Calculated properties

Within DFT-HSE06, C on N's site next to Mg on B's site in BN (space group F-43m) (in its lowest form at each charge) (remark: it may have changed its form; not checked against measurements) is found to have a change in formation energy at -2% biaxial strain in the (001) plane in the most favourable orientation (charge 0) of 662 meV.

Within DFT-HSE06, Pt on Si's site next to interstitial O in diamond cubic Si (space group Fd-3m) (in its lowest form at each charge) (remark: a charge isn't stable at this strain) is found to have a change in formation energy at -2% biaxial strain in the (001) plane in the most favourable orientation (charge -1, Fermi level at the valence band top) of -163 meV.